Computed values

Pd3Au2In4 [C2/m] | r²SCAN | ρλ product along the least favorable axis 18.4 ×10⁻¹⁶ Ω m²
Ca2Fe5B4 [Fmmm] | r²SCAN | ρλ product along the least favorable axis 42.2 ×10⁻¹⁶ Ω m² | spin polarization of the current 36 %
NaFe3(CO3)4 [R32] | r²SCAN+U | ρλ product along the least favorable axis 315 ×10⁻¹⁶ Ω m²
CaAuSi2 [P21/m] | r²SCAN | ρλ product along the least favorable axis 70.2 ×10⁻¹⁶ Ω m²